Calculated properties

Task: estimate the r2SCAN+U result for MgO10V4 in Amm2, no. 38.
Answer: root mean square displacement (RMSD) of O along the crystallographic a axis at 298 K 0.098 Å, r.m.s. amplitude of vibration of oxygen parallel to the b axis at 298 K 0.130 Å and u_rms of O along c at 298 K 0.123 Å

Q: What does r2SCAN with spin–orbit coupling give for CrLiO8W2 in C2/c, no. 15?
A: The m_orb(Cr) for M ∥ [−0.19 0 1] is -0.039 μB.

Task: estimate the HSE06 with spin–orbit coupling result for electrons in K3Ta(O2)4 in I-42m.
Answer: Seebeck coefficient (1e+18 cm⁻³ doping, 300 K) -590 uV/K, Seebeck coefficient (1e+19 cm⁻³ doping, 300 K) -393 uV/K, Seebeck coefficient (1e+20 cm⁻³ doping, 300 K) -206 uV/K and Seebeck coefficient (1e+21 cm⁻³ doping, 300 K) -90 uV/K

Q: What does r2SCAN+rVV10 give for Li2NpSe4Tl2 in C2/m, no. 12?
A: The computed band gap including spin-orbit coupling is 0.83 eV.

Task: estimate the r²SCAN result for AgCa8Pt2 in Cm, no. 8.
Answer: principal EFG component Vzz at the Pt site -11.1 ×10²¹ V/m² and asymmetry parameter of the electric field gradient at Pt 0.08

Q: What does r2SCAN+rVV10 and r2SCAN give for Al2BiGaS6 in C2/c, no. 15?
A: The polaron mass for holes is 6.0 m0.

Task: estimate the r2SCAN with spin–orbit coupling result for CoFePt6 in P4/mmm, no. 123.
Answer: MAE/V 0.16 MJ/m³ and magneto-crystalline anisotropy energy E_MCA 0.060 meV per magnetic atom

Q: What does r2SCAN with spin–orbit coupling give for FeOF in Pmn21?
A: The MAE/V is 0.32 MJ/m³ and the magneto-crystalline anisotropy energy E_MCA is 0.065 meV per magnetic atom.

Task: estimate the HSE result for CoCr4FeS8 in F-43m, no. 216.
Answer: computed minimum direct band gap 1.94 eV

Q: What does r2SCAN with spin–orbit coupling give for Te8Ti3V in R-3m, no. 166?
A: The MAE/V is -0.79 MJ/m³ and the magneto-crystalline anisotropy energy E_MCA is -1.7 meV per magnetic atom.

Task: estimate the r2SCAN with spin–orbit coupling result for Al3MnZr2 in P63/mmc, no. 194.
Answer: orbital magnetic moment of zirconium with spins along [120] -0.008 μB, orbital magnetic moment of manganese with spins along [120] 0.012 μB, local orbital moment on Zr for spin quantisation along the a axis -0.010 μB and local orbital moment on Mn for spin quantisation along the a axis 0.010 μB

Q: What does r²SCAN give for CaGa4IrRh2 in R-3m, no. 166?
A: The frequency of the uppermost Ir NQR line is 23.1 MHz.

Task: estimate the r²SCAN result for SrLaPtAu in Amm2.
Answer: Au quadrupolar coupling magnitude 183 MHz and frequency of the uppermost Au NQR line 94.9 MHz

Q: What does G0W0 from HSE06 give for Sr3Cu2Sc2O5S2 in I4/mmm (on the r2SCAN structure)?
A: The computed band gap is 3.66 eV.
In experiments on it, the band gap is 3.14 eV (undoped).

Task: estimate the HSE result for Fe_{Y} in Au3Bi4Y3 in I-43d, no. 220 (remark: further charges may be stable).
Answer: (−/2−) defect level above the top of the valence band 0.69 eV and (−/2−) defect level below the bottom of the conduction band 0.05 eV

Q: What does r2SCAN+rVV10 give for La2IrTe in R-3m?
A: The principal EFG component Vzz at the Ir site is -9.20 ×10²¹ V/m² and the asymmetry parameter of the electric field gradient at Ir is 0.00.